Computed values

Q: What does r²SCAN+rVV10//rev-vdW-DF2 give for the reaction Pt(CH3)2(cod)(g) + SiCl4(g) → PtSi(s) + 2 CH2CHCCH(g) + 2 CH3(g) + 4 HCl(g) (cod: 1,5-cyclooctadiene) (remark: this method missed its lab check, putting depositions too far uphill)?
A: The ΔEel for the reaction is 10.69 eV, the free energy change of the reaction at 200 °C, 1 bar of each gas is 4.98 eV, the free energy change of the reaction at 300 °C, 1 bar of each gas is 3.96 eV and the free energy change of the reaction at 400 °C, 1 bar of each gas is 2.94 eV.